m-HfO2(-111) with surface hydroxyls present as bridging OH (2.3 nm⁻²) and terminal OH (2.3 nm⁻²), reaction Mo(CO)6 → Mo(CO)5* + CO, in-plane cell area 1.31 nm², pressure of the gas 10 Pa
functional: transition-state theory on optB88-vdW//r2SCAN+rVV10
remark: r2SCAN+rVV10 missed its lab check on sticking probabilities; with estimated vibrations
log₁₀ of the net reaction rate per surface site (s⁻¹) at 150 °C, side reactions ignored: -5.8
log₁₀ of the net reaction rate per surface site (s⁻¹) at 250 °C, side reactions ignored: -4.8
log₁₀ of the net reaction rate per surface site (s⁻¹) at 350 °C, side reactions ignored: -4.0
log₁₀ of the net reaction rate per surface site (s⁻¹) at 450 °C, side reactions ignored: -3.5

bare TiN(100), reaction [C6H6N]* + InMe3 → Me* + [C6H6N]InMe2 (InMe3 = trimethylindium) at a full inhibitor layer of aniline (bound by aniline → C6H6N* + ½ H2; 4.5 per nm²), 1.78 nm² cell, gas at 10 Pa
functional: transition-state theory on r2SCAN+rVV10
remark: not checked against measurements; no saddle was found; the products lie above the transition state; with estimated vibrations
log₁₀ of the net reaction rate per surface site (s⁻¹) at 150 °C, side reactions ignored: -16.7
log₁₀ of the net reaction rate per surface site (s⁻¹) at 250 °C, side reactions ignored: -12.5
log₁₀ of the net reaction rate per surface site (s⁻¹) at 350 °C, side reactions ignored: -9.7

amorphous SiO2 with 4.1×10¹⁴ OH/cm², reaction O-H* + LaCp3 → O-La(C5H5)2* + CpH (LaCp3 = tris(cyclopentadienyl)lanthanum) at a full inhibitor layer of (dimethylamino)trimethylsilane (bound by SiMe3(NMe2) + H* → SiC3H9* + C2H7N; 2.8 per nm²), in-plane cell area 1.45 nm², pressure of the gas 10 Pa
functional: transition-state theory on HSE06-D3(BJ)//r2SCAN+rVV10
remark: not checked against measurements; a spectator ligand has slipped on or left its metal; one patch of a glass that a learned potential made; the slab has a lower form; with estimated vibrations
log₁₀ of the net reaction rate per surface site (s⁻¹) at 150 °C, side reactions ignored: -27.5
log₁₀ of the net reaction rate per surface site (s⁻¹) at 250 °C, side reactions ignored: -22.6
log₁₀ of the net reaction rate per surface site (s⁻¹) at 350 °C, side reactions ignored: -19.2

bare W(110), reaction [C6H5N]H* + Mo(NMe2)4 → [C6H5N]Mo(NMe2)3* + HNMe2 (Mo(NMe2)4 = tetrakis(dimethylamido)molybdenum) at a full inhibitor layer of aniline (bound by aniline → C6H6N* + ½ H2; 2.7 per nm²), less one molecule per cell,, 1.48 nm² cell, gas at 10 Pa
functional: transition-state theory on rev-vdW-DF2//r2SCAN+rVV10
remark: not checked against measurements; its electronic state is in doubt; with estimated vibrations
log₁₀ of the net reaction rate per surface site (s⁻¹) at 150 °C, side reactions ignored: -9.1
log₁₀ of the net reaction rate per surface site (s⁻¹) at 250 °C, side reactions ignored: -8.5
log₁₀ of the net reaction rate per surface site (s⁻¹) at 350 °C, side reactions ignored: -8.1

Mo(110)-(2×1)-O (0.5 ML, threefold hollow sites), reaction MoO2Cl2 → MoOCl2* + O*, in-plane cell area 1.12 nm², pressure of the gas 10 Pa
functional: transition-state theory on r2SCAN+rVV10
remark: this method missed its lab check on sticking probabilities; a bond of the adsorbed molecule is much longer than in the gas; a higher saddle may lie on the way; the product can fall back, so it assumes a further step that takes 1 s; with estimated vibrations
log₁₀ of the net reaction rate per surface site (s⁻¹) at 150 °C, side reactions ignored: 1.9
log₁₀ of the net reaction rate per surface site (s⁻¹) at 250 °C, side reactions ignored: 1.6
log₁₀ of the net reaction rate per surface site (s⁻¹) at 350 °C, side reactions ignored: 1.3
log₁₀ of the net reaction rate per surface site (s⁻¹) at 450 °C, side reactions ignored: 1.2

bare Cu(111) surface, reaction [C4H11O3Si]H* + Ru(EtCp)2 → [C4H11O3Si]Ru(EtCp)* + EtCpH (Ru(EtCp)2 = bis(ethylcyclopentadienyl)ruthenium) at a full inhibitor layer of butyltrihydroxysilane (bound by Si(nBu)(OH)3 → SiC4H11O3* + ½ H2; 5.4 per nm²), in-plane cell area 1.48 nm², pressure of the gas 10 Pa
functional: transition-state theory on rev-vdW-DF2//r2SCAN+rVV10
remark: not checked against measurements; from a constrained structure, not a true saddle; the final products' energy is unknown; the reference layer relaxed to a lower form; with estimated vibrations
log₁₀ of the net reaction rate per surface site (s⁻¹) at 150 °C, side reactions ignored: -76.7
log₁₀ of the net reaction rate per surface site (s⁻¹) at 250 °C, side reactions ignored: -62.1
log₁₀ of the net reaction rate per surface site (s⁻¹) at 350 °C, side reactions ignored: -52.2

amorphous WO3 with 4.1 OH per nm² (a model of tungsten's native oxide), carrying the product of O-H* + Mo(NMe2)4 → O-Mo(NMe2)3* + HNMe2, reaction Mo(NMe2)3* + H2 → MoH(NMe2)2* + HNMe2, 1.46 nm² cell, gas at 10 Pa
functional: transition-state theory on HSE06-D3(BJ)//r2SCAN+rVV10
remark: not checked against measurements; one patch of a glass that a learned potential made; the precursor's own reaction is doubtful
log₁₀ of the net reaction rate per surface site (s⁻¹) at 150 °C, side reactions ignored: -9.3
log₁₀ of the net reaction rate per surface site (s⁻¹) at 250 °C, side reactions ignored: -7.1
log₁₀ of the net reaction rate per surface site (s⁻¹) at 350 °C, side reactions ignored: -5.6
log₁₀ of the net reaction rate per surface site (s⁻¹) at 450 °C, side reactions ignored: -4.5

bare Ru(0001) surface, reaction Ru(tmm)(CO)3 → Ru(tmm)(CO)2* + CO* (Ru(tmm)(CO)3 = tricarbonyl(trimethylenemethane)ruthenium) at a full inhibitor layer of 1,3-diisopropylimidazol-2-ylidene (bound by IiPr → C9H15N2* + ½ H2; 1.9 per nm²), less one molecule per cell,, in-plane cell area 1.57 nm², pressure of the gas 10 Pa
functional: transition-state theory on optB88-vdW//r2SCAN+rVV10
remark: not checked against measurements; a higher saddle may lie on the way; the product can fall back, so it assumes a further step that takes 1 s; with estimated vibrations
log₁₀ of the net reaction rate per surface site (s⁻¹) at 150 °C, side reactions ignored: 3.7
log₁₀ of the net reaction rate per surface site (s⁻¹) at 250 °C, side reactions ignored: 3.1
log₁₀ of the net reaction rate per surface site (s⁻¹) at 350 °C, side reactions ignored: 2.6